Simulation summary

Calculations on ordered Mg0.5Zn0.5O (P4/mmm) (ε_[110] = +3%, uniaxial) with rigid-ion Morse (force field) yield a strain-induced change in total energy of 5.468 meV per atom and a σ (uniaxial, tension positive) of 5.914 GPa.

Calculations on MoSeTe (P63mc) with LDA yield a theoretical electronic band gap of 0.50 eV.

With r²SCAN, we obtain for ZrOS (F-43m) a CBM effective mass of 0.54 m₀.

Calculations on ordered Sc0.5Al0.5BN2 (R3m) (at the lattice parameters of GaAlB2N4) with SCAN yield a theoretical Eg (direct) of 3.118 eV.

With LDA, we obtain for ordered W0.25Mo0.75O3 (Pm) (+1.5% biaxial strain in (001), no Poisson relaxation) a hole effective mass (harmonic mean over directions) of 1.792 m₀.

With PET-OMAD-S (machine-learned potential), we obtain for BeCd2HgS4 (Pm) a formation energy from the elements of -0.59 eV/atom.

With r²SCAN, we obtain for Pb3Ge5 (Pm) an atomic volume of 29.7 Å^3/atom.

Calculations on ideal β-cristobalite germanium oxide (Fd-3m) with PBEsol yield a ρ of 2.768 g/cc, an average nearest-neighbour interatomic distance of 1.721 Å, a cell parameter a of 7.948 Å and an avg. NN distance at the Ge site (4 neighbors) of 1.721 Å. As measured, GeO2 (phase not stated) has a density of 4.228 g/cm³ (given as specific gravity).

Calculations on Ga2AlInO6 (R3) (-2% biaxial strain in the (0001) plane) with GLLB-SC yield a theoretical Eg (direct) of 4.888 eV.

With PBEsol, we obtain for CuAgAl2Se4 (I-4) (+2% biaxial strain parallel to (001)) an atomic volume of 23.0 Å^3/atom.

With PBE, we obtain for ordered Hf0.25Zr0.5Ti0.25Si (Pm) a shortest Ti–X distance (X in the first shell) of 2.638 Å and a longest Ti bond length in the first coordination shell of 2.834 Å.

Calculations on Li3Fe3PdO8 (R-3m) (+1.6% biaxial strain in the (0001) plane, other dimensions held) with r²SCAN yield an average nearest-neighbour interatomic distance of 2.059 Å, a shortest Li–X distance (X in the first shell) of 2.180 Å and a longest Li bond length in the first coordination shell of 2.185 Å.